We ran r²SCAN+D3(BJ)-ATM on hexagonal La6InSn2(10-10) surface (#189) (22.6 Å thick film) and found that its density of electronic states g(E) within roughly 0.2 eV on either side of the Fermi level is 1.305 states/eV per atom.
When tetragonal Ti3Ni5(110) surface (#123) (8.7 Å thick film) is calculated with GGA-PBEsol, the surface energy per unit area is 2.1 J/m^2.